ordered Cd₀.₇₅Zn₀.₂₅Se (space group P3m1, trigonal), Ag-on-Cd substitution (site 1 of 3), 1 in 12 by PET-OMat-S (machine-learned potential) → substitution energy E_sub 1.30 eV
TiVC₂ (space group P4/mmm, tetragonal), Sc-on-Ti substitution, 1 in 8 by SevenNet-0 (machine-learned potential) → substitution energy E_sub 1.47 eV
thortveitite-type cadmium pyroarsenate (space group C2/m, monoclinic), Cl-on-O substitution (site 2 of 3), 1 in 21 by r2SCAN+rVV10 (remark: doubtful: it includes the strain energy of another functional's geometry) → substitution energy E_sub 2.50 eV
ZrWAlC (space group P6̄m2, hexagonal), Ta-on-Zr substitution, 1 in 8 by PET-OMAD-S (machine-learned potential) → substitution energy E_sub 0.30 eV
spinel MgGa2O4 (space group Fd-3m), Bi substituting for Mg, 1 in 4 by DFT (LDA) → substitution energy E_sub 7.14 eV
OICl (space group R3̄, rhombohedral), F-on-O substitution, 1 in 12 by PW91 (remark: doubtful: it includes the strain energy of another functional's geometry) → substitution energy E_sub -0.91 eV
InGaAlAs₃ (space group Cm, monoclinic), Mg-on-Ga substitution (site 2 of 2), 1 in 6 by revPBE+D3(BJ) (remark: doubtful: it includes the strain energy of another functional's geometry) → substitution energy E_sub 0.42 eV
K3Ta2NbO9 (space group P4/mmm), Cl substituting for O (site 2 of 4), 1 in 36 by SevenNet-0 (machine-learned potential) → substitution energy E_sub 2.68 eV
WReO₆ (space group P4/mmm, tetragonal), F-on-O substitution (next to 2 Re), 1 in 24 by DFT (PBE) (remark: doubtful) → substitution energy E_sub -1.09 eV
ordered In₀.₇₅Ga₀.₂₅Te₀.₂₅Se₀.₇₅ (space group P3m1, trigonal), S-on-Te substitution, 1 in 4 by MACE-MPA-0+D3(BJ) (machine-learned potential) → substitution energy E_sub -0.78 eV
ZrTa₂C₃ (space group P3̄m1, trigonal), N-on-C substitution (site 2 of 4), 1 in 18 by DFT (r2SCAN) → substitution energy E_sub -1.45 eV
CaMg₃H₈ (space group Immm, orthorhombic), Ga-on-Mg substitution (site 1 of 2), 1 in 6 by DFT (PBEsol) (remark: doubtful: it relaxed to a cell whose proportions differ from the given one's by over 8%) → substitution energy E_sub 2.07 eV
CaPd₂Ge₂ (space group I4/mmm, tetragonal), Hf-on-Ca substitution, 1 in 5 by WC (remark: doubtful: it includes the strain energy of another functional's geometry) → substitution energy E_sub 1.57 eV
orthorhombic iron tetraboride, Mo-on-Fe substitution, 1 in 8 by MACE-MPA-0 (machine-learned potential) → substitution energy E_sub 0.62 eV
ordered Cs₀.₅Rb₀.₅Cl (space group P4/mmm, tetragonal), Sr-on-Rb substitution, under +2% of biaxial strain in the (001) plane, 1 in 8 by DFT (PBE) → substitution energy E_sub 1.46 eV
BN (boron nitride), Ge-on-N substitution in a sheet, 1 in 16 by optB86b-vdW (remark: doubtful: it includes the strain energy of another functional's geometry) → substitution energy E_sub 7.99 eV